{"compound": "(NO)(PF6)", "space_group": "Cm, #8", "method": "HSE06+D3", "calculated bandgap energy [eV]": 4.7}
{"compound": "ZnBe3Te4", "space_group": "I212121", "method": "DFT (r2SCAN)", "shear modulus G [GPa]": 37, "Young's modulus E [GPa]": 91}
{"compound": "PtTiO4", "space_group": "Cmmm", "system": "start: HSE06", "method": "GW (G₀W₀@HSE06)", "calculated bandgap energy [eV]": 1.7}
{"compound": "Hf4AsN4Br2", "space_group": "R3m", "system": "(0001) surface", "method": "r²SCAN+D4", "electron work function [eV]": 5.7}
{"compound": "LaIr3SiB(11-21) surface", "space_group": "P-6m2, #187", "method": "DFT (r2SCAN)", "electron work function [eV]": 4.1}
{"compound": "Hf2CTe", "space_group": "P63/mmc, #194", "method": "DFT (r2SCAN)", "net magnetic moment μ [μB per atom]": 0.0}
{"compound": "BaFe2As2", "space_group": "I4/mmm, #139", "system": "j: 0.5, double counting: fixed, bands: r2scan, kelvin: 600", "method": "r²SCAN+DMFT at 600 K with J = 0.5 eV and a fixed double counting", "relative change in ρ at one-tenth of the assumed scattering rate [%]": 64}
{"compound": "LiCu2Sn", "space_group": "Fm-3m", "method": "r²SCAN, from the Fermi surface", "average Drude plasma frequency [eV]": 7.67}
{"compound": "Cs2P4O11", "space_group": "P21212", "method": "HSEsol", "net magnetic moment μ [μB per atom]": 0.0}
{"compound": "LaAuBi2", "space_group": "P4/nmm, #129", "method": "optB86b-vdW", "V/N [Å3/atom]": 28}
{"compound": "ordered Hf0.5Ti2.5Te(101) surface", "space_group": "P-4m2, #115", "method": "r²SCAN+rVV10", "specific surface energy [J/m²]": 1.4}
{"compound": "AlRhO3", "space_group": "R3m, #160", "method": "hybrid DFT (HSE06)", "net magnetic moment μ [μB per atom]": 0.0}